Computed values

bare Cu(111), surface Cu atom (bonded to 9 Cu, and to O of the adsorbate; 0.2 Å above the adsorbate-free surface's top heavy atom) beside intact adsorbed AlMe2(OiPr), coverage 0.67 per nm²
functional: r²SCAN+rVV10
shortest bond length Cu-Cu: 2.53 Å
longest bond length Cu-Cu: 2.61 Å
bond length Cu-O (to the adsorbate): 2.01 Å